Simulation summary

| formula | symmetry | functional | ΔE_f [eV per atom] |
|---|---|---|---|
| InMgCl3 | Pnma, #62 | r2SCAN+rVV10 | -1.74 |